First-principles data

monoclinic hafnium(IV) oxide(010) surface (P21/c, monoclinic), 5.2 Å thick film
functional: LAK
IP: 4.15 eV

B2 MgAu
functional: DFT-LDA
DOS near E_F (about ±0.2 eV): 0.272 states/eV per atom
average electron speed at the Fermi level: 13.06 10⁵ m/s